Relaxed structures from a DFT study of SiHCl3 adsorbed on Si-terminated IrSi(011) (axes b < a < c) precovered with 7.6 Si per nm²

They can include metastable forms and reference structures, such as a clean host or a free molecule. Learned potentials proposed many of the starting structures, and made any amorphous part.

A slab (Cl3HIr48Si61), relaxed in rev-vdW-DF2 with the first 48 atoms held:
113
Lattice="13.176 0 0 -5.5698 11.9409 0 0 0 27.5" pbc="T T F"
Si 6.923 2.416 6
Si -0.296 2.818 6
Si 2.237 5.401 6
Si 8.194 5.803 6
Si -2.449 8.386 6
Si 3.507 8.788 6
Si 6.04 11.371 6
Si -1.179 11.774 6
Ir 0.398 0.6 6.788
Ir 4.62 2.107 6.788
Ir 8.888 3.585 6.788
Ir -0.066 5.092 6.788
Ir 4.201 6.571 6.788
Ir 8.423 8.078 6.788
Ir -0.485 9.556 6.788
Ir 3.737 11.063 6.788
Ir 6.696 0.194 7.05
Ir 10.963 1.672 7.05
Ir 2.009 3.179 7.05
Ir 6.277 4.657 7.05
Ir -2.677 6.164 7.05
Ir 1.59 7.643 7.05
Ir 5.812 9.15 7.05
Ir -3.096 10.628 7.05
Si 2.703 0.961 7.837
Si 8.66 1.364 7.837
Si 11.193 3.947 7.837
Si 3.973 4.349 7.837
Si 6.506 6.932 7.837
Si -0.713 7.334 7.837
Si 1.82 9.917 7.837
Si 7.777 10.319 7.837
Si 12.434 0.724 8.916
Si 5.215 1.126 8.916
Si 7.747 3.709 8.916
Si 0.528 4.111 8.916
Si 3.061 6.694 8.916
Si 9.018 7.096 8.916
Si -1.625 9.68 8.916
Si 4.331 10.082 8.916
Ir 10.131 0.415 9.704
Ir 1.222 1.894 9.704
Ir 5.444 3.401 9.704
Ir 9.712 4.879 9.704
Ir 0.758 6.386 9.704
Ir 5.025 7.864 9.704
Ir -3.929 9.371 9.704
Ir 0.339 10.849 9.704
Ir 7.533 1.517 9.954
Ir -1.38 2.982 10.028
Ir 2.848 4.503 9.953
Ir 7.107 5.967 10.031
Ir -1.839 7.488 9.953
Ir 2.422 8.952 10.029
Ir 6.65 10.474 9.954
Ir -2.264 11.937 10.028
Si 3.523 2.296 10.724
Si 9.516 2.64 10.72
Si -1.163 5.283 10.722
Si 4.826 5.625 10.734
Si 7.324 8.268 10.724
Si 0.141 8.612 10.729
Si 2.637 11.252 10.727
Si -4.544 11.595 10.728
Si 0.057 1.993 11.808
Si 6.024 2.491 11.831
Si 8.544 4.979 11.807
Si 1.344 5.476 11.831
Si 3.862 7.965 11.812
Si -3.345 8.46 11.831
Si -0.823 10.951 11.811
Si 5.143 11.443 11.83
Ir 6.743 0.232 12.546
Ir 2.055 3.215 12.536
Ir -2.632 6.197 12.537
Ir 5.859 9.186 12.543
Ir 8.309 2.727 12.814
Ir 3.626 5.721 12.837
Ir -1.064 8.701 12.829
Ir 7.427 11.688 12.826
Ir 4.087 1.217 12.869
Ir 10.965 1.7 12.878
Ir -0.599 4.2 12.865
Ir 6.279 4.687 12.891
Ir 7.89 7.185 12.866
Ir 1.591 7.672 12.882
Ir 3.203 10.172 12.872
Ir -3.092 10.658 12.885
Si 1.775 1.002 13.591
Si 10.266 3.983 13.584
Si 5.579 6.974 13.604
Si 0.89 9.96 13.596
Si 9.086 0.458 13.731
Si 4.406 3.438 13.74
Si -0.286 6.424 13.732
Si 8.209 9.409 13.734
Si 5.405 0.161 14.639
Si 0.705 3.126 14.631
Si 9.204 6.121 14.631
Si 4.514 9.105 14.64
Si 12.181 0.995 14.827
Si 7.533 3.976 14.81
Si 2.799 6.97 14.837
Si -1.87 9.949 14.831
Si 7.438 1.453 14.999
Si 2.723 4.425 14.958
Si -1.946 7.412 14.986
Si 6.539 10.404 14.967
Cl 7.343 7.681 17.389
Cl 5.224 5.117 17.503
Si 6.783 6.033 18.466
Cl 8.36 4.741 18.62
H 6.352 6.446 19.815

A slab (Cl3HIr48Si61), relaxed in rev-vdW-DF2 with the first 48 atoms held:
113
Lattice="13.176 0 0 -5.5698 11.9409 0 0 0 27.5" pbc="T T F"
Si 6.923 2.416 6
Si -0.296 2.818 6
Si 2.237 5.401 6
Si 8.194 5.803 6
Si -2.449 8.386 6
Si 3.507 8.788 6
Si 6.04 11.371 6
Si -1.179 11.774 6
Ir 0.398 0.6 6.788
Ir 4.62 2.107 6.788
Ir 8.888 3.585 6.788
Ir -0.066 5.092 6.788
Ir 4.201 6.571 6.788
Ir 8.423 8.078 6.788
Ir -0.485 9.556 6.788
Ir 3.737 11.063 6.788
Ir 6.696 0.194 7.05
Ir 10.963 1.672 7.05
Ir 2.009 3.179 7.05
Ir 6.277 4.657 7.05
Ir -2.677 6.164 7.05
Ir 1.59 7.643 7.05
Ir 5.812 9.15 7.05
Ir -3.096 10.628 7.05
Si 2.703 0.961 7.837
Si 8.66 1.364 7.837
Si 11.193 3.947 7.837
Si 3.973 4.349 7.837
Si 6.506 6.932 7.837
Si -0.713 7.334 7.837
Si 1.82 9.917 7.837
Si 7.777 10.319 7.837
Si 12.434 0.724 8.916
Si 5.215 1.126 8.916
Si 7.747 3.709 8.916
Si 0.528 4.111 8.916
Si 3.061 6.694 8.916
Si 9.018 7.096 8.916
Si -1.625 9.68 8.916
Si 4.331 10.082 8.916
Ir 10.131 0.415 9.704
Ir 1.222 1.894 9.704
Ir 5.444 3.401 9.704
Ir 9.712 4.879 9.704
Ir 0.758 6.386 9.704
Ir 5.025 7.864 9.704
Ir -3.929 9.371 9.704
Ir 0.339 10.849 9.704
Ir 7.534 1.517 9.954
Ir -1.381 2.982 10.029
Ir 2.847 4.503 9.951
Ir 7.109 5.967 10.027
Ir -1.84 7.488 9.955
Ir 2.422 8.952 10.029
Ir 6.65 10.473 9.954
Ir -2.264 11.937 10.029
Si 3.523 2.297 10.721
Si 9.513 2.641 10.729
Si -1.166 5.283 10.726
Si 4.827 5.627 10.726
Si 7.324 8.267 10.725
Si 0.142 8.61 10.727
Si 2.639 11.252 10.725
Si -4.545 11.595 10.726
Si 0.055 1.992 11.807
Si 6.029 2.486 11.829
Si 8.548 4.982 11.81
Si 1.339 5.475 11.831
Si 3.859 7.965 11.81
Si -3.348 8.459 11.832
Si -0.827 10.947 11.809
Si 5.143 11.444 11.831
Ir 6.742 0.228 12.541
Ir 2.056 3.212 12.53
Ir -2.632 6.202 12.548
Ir 5.857 9.186 12.543
Ir 8.311 2.733 12.831
Ir 3.62 5.715 12.824
Ir -1.064 8.699 12.824
Ir 7.426 11.686 12.823
Ir 4.087 1.212 12.865
Ir 10.963 1.7 12.878
Ir -0.599 4.199 12.868
Ir 6.274 4.686 12.87
Ir 7.888 7.188 12.87
Ir 1.592 7.671 12.887
Ir 3.203 10.172 12.871
Ir -3.094 10.656 12.885
Si 1.776 1.002 13.589
Si 10.265 3.988 13.594
Si 5.575 6.972 13.592
Si 0.89 9.956 13.592
Si 9.09 0.456 13.735
Si 4.4 3.439 13.727
Si -0.284 6.423 13.737
Si 8.204 9.411 13.735
Si 5.398 0.151 14.635
Si 0.719 3.131 14.628
Si 9.196 6.125 14.641
Si 4.517 9.108 14.638
Si 12.2 0.991 14.818
Si 7.489 3.993 14.817
Si 2.819 6.961 14.829
Si -1.868 9.944 14.826
Si 7.422 1.452 14.978
Si 2.741 4.426 14.981
Si -1.945 7.41 14.988
Si 6.545 10.4 14.989
H 10.032 2.808 16.143
Si 10.424 3.099 17.542
Cl -1.042 4.23 17.537
Cl 10.744 1.35 18.548
Cl 8.941 4.156 18.469

A slab (Cl3HIr48Si61), relaxed in rev-vdW-DF2 with the first 48 atoms held:
113
Lattice="13.176 0 0 -5.5698 11.9409 0 0 0 27.5" pbc="T T F"
Si 6.923 2.416 6
Si -0.296 2.818 6
Si 2.237 5.401 6
Si 8.194 5.803 6
Si -2.449 8.386 6
Si 3.507 8.788 6
Si 6.04 11.371 6
Si -1.179 11.774 6
Ir 0.398 0.6 6.788
Ir 4.62 2.107 6.788
Ir 8.888 3.585 6.788
Ir -0.066 5.092 6.788
Ir 4.201 6.571 6.788
Ir 8.423 8.078 6.788
Ir -0.485 9.556 6.788
Ir 3.737 11.063 6.788
Ir 6.696 0.194 7.05
Ir 10.963 1.672 7.05
Ir 2.009 3.179 7.05
Ir 6.277 4.657 7.05
Ir -2.677 6.164 7.05
Ir 1.59 7.643 7.05
Ir 5.812 9.15 7.05
Ir -3.096 10.628 7.05
Si 2.703 0.961 7.837
Si 8.66 1.364 7.837
Si 11.193 3.947 7.837
Si 3.973 4.349 7.837
Si 6.506 6.932 7.837
Si -0.713 7.334 7.837
Si 1.82 9.917 7.837
Si 7.777 10.319 7.837
Si 12.434 0.724 8.916
Si 5.215 1.126 8.916
Si 7.747 3.709 8.916
Si 0.528 4.111 8.916
Si 3.061 6.694 8.916
Si 9.018 7.096 8.916
Si -1.625 9.68 8.916
Si 4.331 10.082 8.916
Ir 10.131 0.415 9.704
Ir 1.222 1.894 9.704
Ir 5.444 3.401 9.704
Ir 9.712 4.879 9.704
Ir 0.758 6.386 9.704
Ir 5.025 7.864 9.704
Ir -3.929 9.371 9.704
Ir 0.339 10.849 9.704
Ir 7.533 1.517 9.955
Ir -1.381 2.981 10.028
Ir 2.847 4.502 9.954
Ir 7.109 5.966 10.028
Ir -1.839 7.487 9.951
Ir 2.421 8.952 10.031
Ir 6.65 10.473 9.951
Ir -2.264 11.937 10.026
Si 3.52 2.296 10.725
Si 9.515 2.638 10.728
Si -1.163 5.281 10.723
Si 4.828 5.625 10.723
Si 7.327 8.267 10.72
Si 0.139 8.61 10.733
Si 2.637 11.253 10.723
Si -4.546 11.596 10.726
Si 0.057 1.994 11.81
Si 6.025 2.486 11.831
Si 8.544 4.974 11.807
Si 1.338 5.475 11.832
Si 3.856 7.961 11.808
Si -3.344 8.457 11.829
Si -0.826 10.951 11.811
Si 5.143 11.444 11.831
Ir 6.741 0.229 12.547
Ir 2.054 3.215 12.543
Ir -2.634 6.197 12.532
Ir 5.858 9.181 12.53
Ir 8.309 2.73 12.826
Ir 3.621 5.712 12.818
Ir -1.063 8.704 12.837
Ir 7.424 11.684 12.825
Ir 4.084 1.215 12.87
Ir 10.965 1.7 12.886
Ir -0.602 4.2 12.868
Ir 6.277 4.683 12.88
Ir 7.888 7.181 12.863
Ir 1.592 7.67 12.891
Ir 3.204 10.169 12.863
Ir -3.098 10.655 12.874
Si 1.772 1.001 13.592
Si 10.263 3.985 13.591
Si 5.578 6.969 13.588
Si 0.889 9.957 13.593
Si 9.09 0.452 13.734
Si 4.398 3.441 13.732
Si -0.283 6.421 13.74
Si 8.201 9.407 13.727
Si 5.388 0.156 14.64
Si 0.715 3.142 14.636
Si 9.196 6.111 14.629
Si 4.528 9.101 14.626
Si 12.194 0.993 14.828
Si 7.495 3.978 14.827
Si 2.837 6.959 14.819
Si -1.896 9.956 14.833
Si 7.42 1.445 14.973
Si 2.746 4.432 14.995
Si -1.963 7.411 14.961
Si 6.548 10.4 14.987
H 2.265 10.471 16.213
Cl 0.577 8.425 17.382
Si 1.873 10.007 17.563
Cl 3.538 9.411 18.59
Cl 0.937 11.52 18.57

A slab (Cl3HIr48Si61), relaxed in rev-vdW-DF2 with the first 48 atoms held:
113
Lattice="13.176 0 0 -5.5698 11.9409 0 0 0 27.5" pbc="T T F"
Si 6.923 2.416 6
Si -0.296 2.818 6
Si 2.237 5.401 6
Si 8.194 5.803 6
Si -2.449 8.386 6
Si 3.507 8.788 6
Si 6.04 11.371 6
Si -1.179 11.774 6
Ir 0.398 0.6 6.788
Ir 4.62 2.107 6.788
Ir 8.888 3.585 6.788
Ir -0.066 5.092 6.788
Ir 4.201 6.571 6.788
Ir 8.423 8.078 6.788
Ir -0.485 9.556 6.788
Ir 3.737 11.063 6.788
Ir 6.696 0.194 7.05
Ir 10.963 1.672 7.05
Ir 2.009 3.179 7.05
Ir 6.277 4.657 7.05
Ir -2.677 6.164 7.05
Ir 1.59 7.643 7.05
Ir 5.812 9.15 7.05
Ir -3.096 10.628 7.05
Si 2.703 0.961 7.837
Si 8.66 1.364 7.837
Si 11.193 3.947 7.837
Si 3.973 4.349 7.837
Si 6.506 6.932 7.837
Si -0.713 7.334 7.837
Si 1.82 9.917 7.837
Si 7.777 10.319 7.837
Si 12.434 0.724 8.916
Si 5.215 1.126 8.916
Si 7.747 3.709 8.916
Si 0.528 4.111 8.916
Si 3.061 6.694 8.916
Si 9.018 7.096 8.916
Si -1.625 9.68 8.916
Si 4.331 10.082 8.916
Ir 10.131 0.415 9.704
Ir 1.222 1.894 9.704
Ir 5.444 3.401 9.704
Ir 9.712 4.879 9.704
Ir 0.758 6.386 9.704
Ir 5.025 7.864 9.704
Ir -3.929 9.371 9.704
Ir 0.339 10.849 9.704
Ir 7.534 1.518 9.951
Ir -1.381 2.982 10.027
Ir 2.847 4.503 9.954
Ir 7.109 5.966 10.028
Ir -1.84 7.488 9.954
Ir 2.422 8.951 10.028
Ir 6.651 10.473 9.952
Ir -2.266 11.937 10.031
Si 3.52 2.298 10.723
Si 9.514 2.641 10.727
Si -1.166 5.281 10.725
Si 4.829 5.624 10.728
Si 7.327 8.267 10.724
Si 0.142 8.61 10.724
Si 2.641 11.252 10.72
Si -4.547 11.595 10.733
Si 0.058 1.995 11.811
Si 6.027 2.49 11.831
Si 8.547 4.98 11.81
Si 1.339 5.472 11.831
Si 3.858 7.961 11.808
Si -3.348 8.461 11.832
Si -0.83 10.947 11.808
Si 5.147 11.443 11.829
Ir 6.742 0.226 12.529
Ir 2.056 3.215 12.546
Ir -2.632 6.201 12.543
Ir 5.858 9.184 12.534
Ir 8.308 2.729 12.827
Ir 3.623 5.716 12.826
Ir -1.064 8.698 12.819
Ir 7.428 11.69 12.838
Ir 4.088 1.214 12.863
Ir 10.962 1.7 12.876
Ir -0.602 4.201 12.87
Ir 6.28 4.686 12.886
Ir 7.889 7.187 12.869
Ir 1.591 7.669 12.882
Ir 3.203 10.167 12.863
Ir -3.094 10.656 12.892
Si 1.773 1.002 13.594
Si 10.262 3.987 13.593
Si 5.577 6.972 13.591
Si 0.893 9.955 13.589
Si 9.086 0.452 13.727
Si 4.404 3.438 13.733
Si -0.287 6.426 13.732
Si 8.207 9.408 13.74
Si 5.413 0.145 14.625
Si 0.704 3.141 14.64
Si 9.206 6.127 14.637
Si 4.511 9.098 14.63
Si 12.166 1.002 14.833
Si 7.507 3.979 14.83
Si 2.811 6.965 14.828
Si -1.849 9.945 14.82
Si 7.432 1.445 14.987
Si 2.735 4.432 14.972
Si -1.94 7.418 14.994
Si 6.529 10.398 14.965
H 3.22 1.554 16.218
Cl -4.078 11.474 17.37
Si 2.828 1.08 17.564
Cl 4.487 0.427 18.567
Cl 1.944 2.602 18.602
